crystal; symmetry; system; method; result
Au3Cu; C2/m; Hg substituting for Au (site 2 of 3), 1 in 24; r2SCAN; "lattice parameter a 5.696 Å; b-axis length 5.688 Å; lattice constant c 8.530 Å; ⟨d⟩ from the doped site to its 12 NNs 2.873 Å; ΔV/V (per-atom volumes) 0.655 %"
Ru5Rh; C2/m; -; r2SCAN; "lattice parameter a 9.739 Å; b-axis length 2.702 Å; lattice constant c 12.69 Å; density ρ 12.45 g/cm^3; ⟨dNN⟩ 2.627 Å; conventional-cell β 103.6 deg"